Computed values

We ran PBEsol+DMFT on rhombohedral NiNa2Mn2O6 [R3] and found that its calculated band gap is 2.38 eV.
We ran PET-MAD-S 1.6 (machine-learned potential) on rhombohedral Ta3Tl2S6 [R32] (remark: without LO-TO splitting) and found that its top optical phonon is 368 cm-1.